Simulation summary

compound  symmetry  functional  remark  formation energy [eV per atom]
LaY2In  I-4m2  DFT (PBEsol)  -  -0.28
Sr2HfZrO6  I4/m  r2SCAN meta-GGA  -  -3.69
monoclinic NiCo2Se4  C2/m  PET-OMat-S (machine-learned potential)  -  -0.28
Pb5SnSe4S2  P2/m  HSE06 hybrid DFT  -  -0.55
Ag2TeS2Se  Cmc2_1  DFT (PBEsol)  -  0.01
Mg3Y2Au4  P-3m1  MS0  doubtful: it includes the strain energy of another functional's geometry  -0.78
TiPtAuCu  I-4m2  r2SCAN meta-GGA  -  -0.52
filled beta-Mn-type Mo3Pt2N  -  r2SCAN meta-GGA  -  -0.41
Pt4Ag2Se5S  Cm  r2SCAN meta-GGA  -  -0.39
ThAu2Si2  I4/mmm  MS0  doubtful: it includes the strain energy of another functional's geometry  -0.53
MnNi2Cu  I4/mmm  r2SCAN meta-GGA  -  -0.11
Mg6In2N  Fm-3m  HSE06 hybrid DFT  doubtful: it includes the strain energy of another functional's geometry  -0.24
InGa2Sb3  C222_1  MACE-MPA-0 (machine-learned potential)  -  0.01
Sr2GeS4  Fddd  DFT (PBEsol)  -  -1.42
SrY2O4  Fd-3m  HSE06 hybrid DFT  -  -3.51
ordered InP0.75As0.25  R3m  BEEF-vdW  doubtful: it includes the strain energy of another functional's geometry  -0.20
ordered AlP0.6Sb0.4  Imm2  DFT-LDA  doubtful: it includes the strain energy of another functional's geometry  -0.38
NbMoS4  Cm  r2SCAN+D3(BJ)  -  -1.16
ZrIn2Al  I4/mmm  WC  doubtful: it includes the strain energy of another functional's geometry  -0.34
Sc3In2Al3N8  R3m  optB86b-vdW  doubtful: it includes the strain energy of another functional's geometry  -1.21
Sc3PdO  Cmcm  HSE06 hybrid DFT  doubtful: it includes the strain energy of another functional's geometry  -1.67
Ta5W4Ru  P4/mmm  r2SCAN meta-GGA  -  -0.19
BaPtZn  P-6m2  DFT (PBEsol)  -  -0.60
Ti2VCN2  I4/mmm  DFT-LDA  doubtful: it includes the strain energy of another functional's geometry  -1.65